LaCoC2 (space group Cc)
functional: r2SCAN
heat of formation: -0.4 eV/atom

AgBO2 (space group C2/m), neutral O vacancy (site 1 of 2), 32-site supercell
functional: r2SCAN
avg. 1NN radial relaxation around the defect (+ outward, − inward): 0.024 Å
maximum atomic displacement in the host lattice: 1.025 Å

Rb2AgNbS4, (010)-oriented film, around 14 angstroms thick, outermost sulfur swapped out for oxygen
functional: HSE06
computed energy gap: 3.1 eV

Hg2TeBr3 (space group P2_1/c), neutral Te antisite on the Hg site (4-fold site), pure-element reservoirs, 24-atom supercell
functional: rVV10
E_f: 1.1 eV

Ta2NbMoCo8 (space group P3m1), neutral Ta vacancy (next to 12 Co, 1 Mo and 3 Nb), pure-element reservoirs, 36-atom supercell
functional: PBEsol
E_f: 3.1 eV

BaTiO3(001) slab (space group C2/c), 11.9 Å thick film
functional: r2SCAN+D3(BJ)-ATM
computed E_g^dir: 4.404 eV
observed: bulk BaTiO3 (tetragonal, P4mm): smallest direct gap = 3.05 eV (single crystal, 298 K, from k^2 extrapolation, optical absorption edge)

Sr5Au4Ge (space group P4/mmm)
functional: rMS-RPBEl
density of states within about 0.4 eV of the Fermi energy: 0.554 states/eV per atom

Mg2SnGeN4 (space group Pc)
functional: HSE06+BSE
RI at 589 nm (incl. excitons): 2.396